[DFT (r2SCAN)] ScCu9In2 (R-3m): absorptive part of the interband relative permittivity at 3 eV = 8.9, absorptive part of the interband relative permittivity at 5 eV = 5.8
[DFT (r2SCAN)] Ag4 Y3 Zn2 (#38): absorptive part of the interband relative permittivity at 0.5 eV = 93, absorptive part of the interband relative permittivity at 0.75 eV = 49, absorptive part of the interband relative permittivity at 1 eV = 30, absorptive part of the interband relative permittivity at 1.25 eV = 17, absorptive part of the interband relative permittivity at 1.5 eV = 13, absorptive part of the interband relative permittivity at 2 eV = 18